{"formula": "NbRu", "sg": "Cmmm, No. 65", "xc": "HSE06", "D(E) averaged from about 0.2 eV below to about 0.2 eV above E_F [states/eV per atom]": 0.741, "avg. Fermi velocity v_F [10⁵ m/s]": 5.193}
{"formula": "VW", "sg": "Fd-3m, No. 227", "case": "with the lattice vectors of TaW", "xc": "PET-OMAD-S (machine-learned potential)", "remark": "without LO-TO splitting", "top zone-centre optical mode [cm^-1]": 232}
{"formula": "InMgPdRu", "sg": "F-43m, No. 216", "xc": "PBEsol", "frequency of the lowest Γ-point optical mode (negative values denote imaginary frequencies) [cm^-1]": 156.9}
{"formula": "GaTaV2", "sg": "P4/mmm, No. 123", "xc": "r2SCAN", "V/N [Å³ per atom]": 15}